Computed values

When a Ga atom (neighbours O at 1.84, 1.85, 1.87 and 1.89 Å; nearest metal Ga at 2.93 Å; 4.32 Å from the defect) at an O vacancy (charge +1; the missing O was bonded to 3 Ga; nearest metals Ga at 1.7 Å, Ga at 2.1 Å, Ga at 2.4 Å, Ga at 3.2 Å and Ga at 3.4 Å) in amorphous form of Ga₂O₃ is calculated with LAK on r2SCAN geometries (remark: not checked against measurements; a learned potential made the glass; the isotropic part lacks core polarization; this form is never the stable one in HSE06), the isotropic hyperfine parameter for ⁶⁹Ga is 55.0 MHz, the ⁶⁹Ga principal hyperfine coupling (smallest in magnitude) is 53.0 MHz, the ⁶⁹Ga hyperfine principal value (intermediate in magnitude) is 53.4 MHz and the principal ⁶⁹Ga hyperfine coupling constant of largest magnitude is 58.6 MHz. When a Ga atom (neighbours O at 1.78 and 1.91 Å; H at 1.71 Å; nearest metal Ga at 2.96 Å; 1.69 Å from the defect) with the most spin in its sphere at an O vacancy holding one H (charge 0; as H on metal; the missing O was bonded to 2 Ga and 1 Zn; nearest metals Ga at 1.7 Å, Ga at 1.8 Å, Zn at 3.1 Å, Zn at 3.4 Å and In at 3.8 Å) in amorphous InGaZnO4 of low density (5.24 g/cm³) is calculated with HSE06 on r2SCAN geometries (remark: not checked against measurements; a learned potential made the glass; this method's Ga and In couplings were 30 to 70% too small in two measured radicals; the isotropic part lacks core polarization; this form is never the stable one in HSE06), the isotropic hyperfine parameter for ⁶⁹Ga is 1933 MHz, the ⁶⁹Ga principal hyperfine coupling (smallest in magnitude) is 1858 MHz, the ⁶⁹Ga hyperfine principal value (intermediate in magnitude) is 1862 MHz and the principal ⁶⁹Ga hyperfine coupling constant of largest magnitude is 2080 MHz. We ran HSE06 on r2SCAN geometries on a Ga atom (neighbours O at 1.81, 1.90 and 1.94 Å; nearest metal Ga at 3.06 Å; 1.97 Å from the defect) with the most spin in its sphere at an O vacancy (charge +1; the missing O was bonded to 3 Ga; nearest metals Ga at 1.6 Å, Ga at 2.0 Å, Ga at 2.1 Å, Zn at 3.1 Å and Ga at 3.1 Å) in amorphous Ga-Zn mixed oxide with a molar Ga-to-Zn ratio of 5:1 (remark: not checked against measurements; a learned potential made the glass; this method's Ga and In couplings were 30 to 70% too small in two measured radicals; the isotropic part lacks core polarization; this form is never the stable one in HSE06) and found that its isotropic hyperfine parameter for ⁶⁹Ga is 3292 MHz, its ⁶⁹Ga principal hyperfine coupling (smallest in magnitude) is 3216 MHz, its ⁶⁹Ga hyperfine principal value (intermediate in magnitude) is 3216 MHz and its principal ⁶⁹Ga hyperfine coupling constant of largest magnitude is 3444 MHz.